{"formula": "Pb3Al2F12", "sg": "P21/c", "xc": "r2SCAN shifted to the HSE06 gap+SOC", "direct absorption onset at α = 1 μm⁻¹ [eV]": 6.13, "calculated offset of the absorption onset above the band gap [eV]": 0.04, "direct absorption onset at α = 10 μm⁻¹ [eV]": 6.22, "α at 589 nm (direct transitions only) [per μm]": 0.00, "limiting efficiency of a 0.5-micrometre-thick solar cell based on the direct absorption spectrum [%]": 0.0}
{"formula": "Heusler Co2TiSn", "xc": "r2SCAN", "Co 3d orbital occupancy per atom": 7.9, "mean energy of the filled cobalt 3d states measured from the Fermi level [eV]": -2.15, "Ti 3d orbital occupancy per atom": 3.0, "mean energy of the filled titanium 3d states measured from the Fermi level [eV]": -2.30, "Sn 5s orbital occupancy per atom": 1.3, "mean energy of the filled tin 5s states measured from the Fermi level [eV]": -8.91}
{"formula": "La12Ru3In2", "sg": "I4/mmm", "xc": "r2SCAN", "absorption cross section per unit volume of a small sphere in water from 400 to 700 nm [μm²/μm³]": 15, "absorption cross section per unit volume of a small sphere in water from 700 to 1350 nm [μm²/μm³]": 4.0}
{"formula": "C17H15N7O", "sg": "P-1", "xc": "r2SCAN+SOC", "spin-orbit-induced spin splitting in the valence band [meV]": 0.00, "spin-splitting parameter α of the valence band [eV Å]": 0.00, "conduction-band spin splitting Δc [meV]": 0.00, "SOC-induced spin-splitting parameter α (conduction band) [eV Å]": 0.00}
{"formula": "Sc5CoRh2", "sg": "Pbam", "xc": "r2SCAN", "maximum integrated spin magnetization within an atomic sphere [μ_B]": 1.00, "total energy of the lowest non-AM ordering minus that of the lowest AM ordering [meV per magnetic atom]": -6.4}
{"formula": "Ca3MgBr2Cl6", "sg": "C2/m", "xc": "r2SCAN", "non-SOC r2SCAN band gap [eV]": 5.12}
{"formula": "Sc3Ni2CuAl3", "sg": "P-62m", "xc": "r2SCAN", "spectral reflectance R(λ) at 450 nm [%]": 55, "spectral reflectance R(λ) at 550 nm [%]": 58, "spectral reflectance R(λ) at 633 nm [%]": 56, "spectral reflectance R(λ) at 650 nm [%]": 55}
{"formula": "MgP3O9", "sg": "Cc", "xc": "r2SCAN", "elastic modulus c44 [GPa]": 40.6, "elastic modulus c55 [GPa]": 31.7, "elastic modulus c66 [GPa]": 43.8, "elastic modulus c15 [GPa]": -14.4, "elastic modulus c25 [GPa]": -1.9, "elastic modulus c35 [GPa]": -11.9}
{"formula": "CuICl2", "sg": "P-1", "xc": "r2SCAN+rVV10", "distance between the nearest copper and chlorine atoms [Å]": 2.25, "I–I nearest-neighbor distance [Å]": 2.85}
{"formula": "YHfB4", "sg": "P6/mmm", "xc": "r2SCAN", "L* (CIELAB colour)": 69, "CIELAB red-green coordinate a*": -2, "b* (CIELAB color)": -6, "CIELAB chroma": 7}
{"formula": "Zn2Ta2O7", "sg": "C2/m", "xc": "GW (G0W0@r2SCAN)", "calculated bandgap [eV]": 5.75}
{"formula": "LaSc2Te4", "sg": "Cmcm", "xc": "r2SCAN+rVV10", "magnitude of the Sc quadrupole coupling constant [MHz]": 4.08, "highest-frequency Sc NQR line [MHz]": 0.874}
{"formula": "Y5Ru2Te2", "sg": "Cmcm", "xc": "r2SCAN+rVV10", "Y 4d orbital occupancy per atom": 2.0, "mean energy of the filled yttrium 4d states measured from the Fermi level [eV]": -2.05, "Ru 4d orbital occupancy per atom": 7.5, "mean energy of the filled ruthenium 4d states measured from the Fermi level [eV]": -2.00, "Te 5s orbital occupancy per atom": 1.7, "mean energy of the filled tellurium 5s states measured from the Fermi level [eV]": -12.18}
{"formula": "Sc2GaAl3", "sg": "Fmmm", "xc": "r2SCAN", "Fermi-level DOS projected onto Sc 3d orbitals (per eV per Sc atom)": 0.61, "Fermi-level DOS projected onto Ga 4s orbitals (per eV per Ga atom)": 0.023, "Fermi-level DOS projected onto Ga 4p orbitals (per eV per Ga atom)": 0.15, "Fermi-level DOS projected onto Al 3p orbitals (per eV per Al atom)": 0.18}
{"formula": "C19H15F3N2", "sg": "P-1", "xc": "r2SCAN+SOC", "spin-orbit-induced spin splitting in the valence band [meV]": 0.00, "spin-splitting parameter α of the valence band [eV Å]": 0.00, "conduction-band spin splitting Δc [meV]": 0.00, "SOC-induced spin-splitting parameter α (conduction band) [eV Å]": 0.00}
{"formula": "HoIr2Si2", "sg": "P4/nmm", "xc": "r2SCAN", "electronic density of states N(EF) with SO coupling [per eV per atom]": 0.43}
{"formula": "Rb3Tl3CdBr8", "sg": "R-3m", "xc": "r2SCAN+rVV10", "distance between the nearest cadmium and bromine atoms [Å]": 2.82, "distance between the nearest thallium and bromine atoms [Å]": 3.30, "distance between the nearest rubidium and bromine atoms [Å]": 3.36}
{"formula": "Rb3NaCu2P2", "sg": "Pm", "xc": "r2SCAN+rVV10", "convex hull distance ΔE_hull [meV per atom]": 33, "atomisation energy per atom [eV atom⁻¹]": 2.75, "ρ_calc [g cm⁻³]": 3.64}
{"formula": "V2Mo13", "sg": "P-1", "xc": "r2SCAN", "elastic modulus c45 [GPa]": -9.8, "elastic modulus c46 [GPa]": -19.9, "elastic modulus c56 [GPa]": -4.5}
{"formula": "C16H8F4N2", "sg": "C2/c", "xc": "r2SCAN+rVV10", "avg. Bader charge (C) [e]": 0.29, "avg. Bader charge (H) [e]": 0.09, "avg. Bader charge (N) [e]": -1.28, "avg. Bader charge (F) [e]": -0.68}
{"formula": "AgMnBr6", "sg": "C2/m", "xc": "r2SCAN+U+rVV10", "enthalpy of formation [eV atom⁻¹]": -0.46}
{"formula": "C16H8MnN10O4", "sg": "P21/c", "xc": "r2SCAN+rVV10", "convex hull distance ΔE_hull [meV per atom]": 382, "atomisation energy per atom [eV atom⁻¹]": 5.28, "ρ_calc [g cm⁻³]": 1.60}
{"formula": "HgNbCl4", "sg": "P4/mcc", "xc": "r2SCAN+rVV10", "enthalpy of formation [eV atom⁻¹]": -1.26}
{"formula": "Ba2YGeS5", "sg": "Cmc21", "xc": "r2SCAN+rVV10", "electric field gradient (EFG) Vzz at yttrium nuclei [×10²¹ V/m²]": 5.00, "EFG asymmetry parameter η at the Y site": 0.54, "electric field gradient (EFG) Vzz at germanium nuclei [×10²¹ V/m²]": -9.16, "EFG asymmetry parameter η at the Ge site": 0.54, "magnitude of the Ge quadrupole coupling constant [MHz]": 43.4, "highest-frequency Ge NQR line [MHz]": 7.06}
{"formula": "Ce4CuOS6", "sg": "P63mc", "xc": "r2SCAN", "calculated band gap of the insulating spin channel [eV]": 1.93}
{"formula": "Sc5Ge2Sb2", "sg": "Cmce", "xc": "r2SCAN", "average Bader volume per Sc atom [Å^3]": 12.3, "average Bader volume per Ge atom [Å^3]": 29.5, "average Bader volume per Sb atom [Å^3]": 38.8}
{"formula": "NpO2(SO4)", "sg": "P21/c", "xc": "r2SCAN", "mean atomic volume [Å³ per atom]": 15.4}
{"formula": "AuSn4Sb2", "sg": "C2/m", "case": "121Sb Mössbauer effect", "xc": "r2SCAN+rVV10", "δIS (Sb, rel. to InSb) [mm/s]": -0.81, "eQV_zz(Sb) [mm/s]": -3.20, "electric field gradient (EFG) Vzz at antimony nuclei [×10²¹ V/m²]": 7.31, "EFG asymmetry parameter η at the Sb site": 0.10}
{"formula": "La2CrC2", "sg": "C2/m", "xc": "r2SCAN", "avg. Bader charge (La) [e]": 1.43, "avg. Bader charge (Cr) [e]": 0.64, "avg. Bader charge (C) [e]": -1.75}
{"formula": "Ca2Ir2GaGe3", "sg": "Cm", "xc": "r2SCAN", "calculated bandgap [eV]": 0.00}
{"formula": "Zr5Sb3S", "sg": "P63/mcm", "xc": "r2SCAN", "remark": "metallic, and in good metals electrons carry most of the heat", "bulk modulus divided by modulus of rigidity": 2.12, "longitudinal sound velocity vL [km/s]": 5.16, "vt [km/s]": 2.78, "Debye-averaged speed of sound [km/s]": 3.10, "θD [K]": 334, "minimum lattice thermal conductivity κ_min [W/(m K)]": 0.78}
{"formula": "NaCa2OsO6", "sg": "P21/c", "xc": "r2SCAN", "product of resistivity and electron mean free path along the least favourable axis [×10⁻¹⁶ Ω m²]": 387, "transport spin polarisation [%]": 100}